Computed values

Q: What does HSE06 on r²SCAN geometries give for an H atom (neighbours In at 1.78 Å (which has 5 O), In at 2.03 Å (4 O); nearest O at 2.54 and 2.55 Å) at an O vacancy holding one H (charge -1; as H on metal; the missing O was bonded to 2 In and 1 Zn; nearest metals Zn at 1.4 Å, Ga at 1.5 Å, In at 2.4 Å, Zn at 2.9 Å and Zn at 3.5 Å) in non-crystalline InGaZnO₄ formed by cooling at 3 kelvin per picosecond (remark: such values missed their lab check, which had only other elements; a learned potential made the glass; metals trap two of the electrons, and in HSE06 such forms are almost never as stable as charge +1)?
A: The electric quadrupole coupling constant C_Q of the ²H nucleus is 0.053 MHz and the EFG tensor asymmetry is 0.48.